Calculated properties

Calculations on the bond-breaking step HCHO* → CH₂* + oxygen adatom on ruthenium (0001) with a preadsorbed CO density of 9.8 nm⁻² (supercell area of 1.02 nm²) with harmonic transition-state theory on RPBE//rev-vdW-DF2 yield a log10 of the forward rate constant in s⁻¹ (200 °C) of -1.3, a log10 of the forward rate constant in s⁻¹ (300 °C) of 1.0, a log10 of the forward rate constant in s⁻¹ (400 °C) of 2.7 and a log10 of the backward rate constant in s⁻¹ (300 °C, per site at unit coverages) of -3.0.
Calculations on the reaction Rh(EtCp)(CO)2* + H* → Rh(CO)2* + EtCpH* on Rh(111) precovered with 10.2 H per nm² (1.57 nm² cell, EtCpH: 1-ethylcyclopentadiene) with harmonic transition-state theory on optB88-vdW//rev-vdW-DF2 (remark: the same calculation in rev-vdW-DF2 missed its lab check on clean surfaces' barriers; the barrier may be too high, as the path starts above the reactants' lowest state; may be too fast, as any rise to the separated fragments isn't counted) yield a log10 of the forward rate constant in s⁻¹ (200 °C, per site at unit coverages) of -5.6, a log10 of the forward rate constant in s⁻¹ (300 °C, per site at unit coverages) of -2.3 and a log10 of the forward rate constant in s⁻¹ (400 °C, per site at unit coverages) of 0.1.